HSE06 on r²SCAN geometries run on amorphous phase of InGaZnO4 (270 K/ps quench), O atom (neighbours In at 2.05 Å (which has 5 O), In at 2.08 Å (6 O), In at 2.12 Å (6 O); 3.73 Å from the defect) at an O vacancy (charge 0; the missing O was bonded to 2 In and 1 Ga; nearest metals Ga at 1.1 Å, In at 2.0 Å, In at 3.0 Å, Zn at 3.2 Å and In at 3.6 Å) (remark: such values missed their lab check; a learned potential made the glass; includes a lasting rearrangement of the glass) finished: quadrupole coupling C_Q of ¹⁷O = 4.21 MHz, field-gradient asymmetry η = 0.40